DFT results

C2 Ni5Ge3(100) on Fm-3m Xe(110) by r2SCAN+rVV10 with HSE06 band edges (remark: this method failed a lab check: a barrier's change between two metals on one substrate) => Schottky barrier Φ_n 3.52 eV, Schottky barrier Φ_p 3.45 eV
Cu3FeS4 (I-42m, tetragonal), (001) surface plane by DFT (r2SCAN) => E_vac − E_F 6.1 eV
Cu23Ag17 (P1, triclinic), (01-1) surface plane by DFT (r2SCAN) => specific surface energy 1.2 J m-2
hexagonal Co (10-10)/cubic ScAl3 (100) interface by r2SCAN+rVV10 => interfacial work of separation 3.61 J m-2, shortest film–substrate distance 2.31 angstrom, work function difference (film minus the substrate) 0.434 eV